Simulation summary

compound & space group & system & functional & result \\
\hline
EuSrTi2O6 & I-42m, tetragonal & +2% biaxial strain in (100), no Poisson relaxation & PBEsol & mean distance to the closest neighbouring atom 2.099 Å; shortest Eu–neighbor distance in the first coordination shell 2.549 Å; largest Eu–ligand distance in the first coordination shell 3.049 Å \\
Hf2TaSe6 & - & two-dimensional (2D) nanosheet, +3.2% in-plane biaxial strain & PBE & mean distance to the closest neighbouring atom 2.664 Å; out-of-plane distance between the outermost atoms 3.135 Å; shortest Se–neighbor distance in the first coordination shell 2.635 Å; largest Se–ligand distance in the first coordination shell 2.718 Å \\
TiO2 & P42/nmc & on the lattice of HfO2 & LDA & mean distance to the closest neighbouring atom 1.936 Å; mean Ti-site bond distance (CN = 4) 1.936 Å \\
Al2B3N4P & Imm2, orthorhombic & +2.25% [001]/[100] shear strain & PBE & mean distance to the closest neighbouring atom 1.748 Å; shortest B–neighbor distance in the first coordination shell 1.657 Å; largest B–ligand distance in the first coordination shell 1.905 Å \\